DFT results

Co7 Ti1 (Fm-3m)
functional: MEAM (force field)
bulk modulus B0: 192 GPa

Ba4AsTe2Br (I4/mmm), on the lattice of Ba4SbTe2Br
functional: HSE06
bulk modulus B0: 24 GPa

C1 In1 O1 Y1 (R-3m)
functional: SevenNet-0 (machine-learned potential)
bulk modulus B0: 118 GPa

Cd3 Hg1 S3 Se1 (Imm2)
functional: MACE-MPA-0 (machine-learned potential)
bulk modulus B0: 47 GPa

Ba1 Hg1 Pb1 (P63/mmc)
functional: SevenNet-0 (machine-learned potential)
bulk modulus B0: 26 GPa

C1 In1 Sc2 Sn1 (P4/mmm)
functional: PET-OMAD-S (machine-learned potential)
bulk modulus B0: 91 GPa

As2 Bi4 Te3 (P-3m1)
functional: rVV10
bulk modulus B0: 39 GPa

Ge4 Sc1 Ti1 Zr4 (P4/m)
functional: HSE06
bulk modulus B0: 131 GPa

Ba1 Bi4 Br2 O6 (I4/mmm)
functional: r²SCAN+D3(BJ)
bulk modulus B0: 45 GPa

Cs1 Cu2 P1 Rb1 Sb1 (P-3m1)
functional: PET-OMat-S (machine-learned potential)
bulk modulus B0: 31 GPa

In2 La2 Mg1 Zn1 (Immm)
functional: HSE06
bulk modulus B0: 48 GPa

Co2 Li1 Si1 (Fm-3m), using the Co2FeSi cell parameters
functional: LDA
bulk modulus B0: 145 GPa

Ti3MoPb2 (Cmmm)
functional: r²SCAN
bulk modulus B0: 125 GPa

Hg3 S2 Se2 Zn1 (P3m1)
functional: Stillinger-Weber (force field)
bulk modulus B0: 65 GPa

Lu3 Nb1 O7 (Cmcm)
functional: PBEsol
bulk modulus B0: 157 GPa

C1 Nb1 (P-6m2)
functional: PBEsol
bulk modulus B0: 287 GPa
expt.: C1 Nb1 (Fm-3m): bulk modulus 320 GPa (298 K, isothermal)